Computed values

- Sr-site co-doped Ruddlesden-Popper Sr3Ti2O7 (1 La + 1 Na per 2-formula-unit cell), lowest arrangement found, stress-free, space group P1, the ideal Ruddlesden-Popper cell's axes a ≤ b, single domain at 0 K and fixed strain: LDA (remark: the same calculation in r2SCAN+rVV10 missed its lab check; the cell is polar, so this may be a frozen ferroelectric's response) smallest eigenvalue of the static dielectric tensor 21.1, median eigenvalue of the static permittivity tensor εs 82.8, largest principal component of the total (electronic + ionic) static dielectric tensor 104
- rutile TiO2/ZrO2 (110) superlattice, 3 and 1 cation planes in turn, stress-free, space group P1, the ideal rutile cell's axes a ≤ b, single domain at 0 K and fixed strain: LDA (remark: the same calculation in r2SCAN+rVV10 missed its lab check; the rutile cell can't hold a distortion that may lower it; functionals give different space groups; the cell is polar, so this may be a frozen ferroelectric's response; undoped rutile TiO2 comes out much too soft) smallest eigenvalue of the static dielectric tensor 54.6, median eigenvalue of the static permittivity tensor εs 124, largest principal component of the total (electronic + ionic) static dielectric tensor 294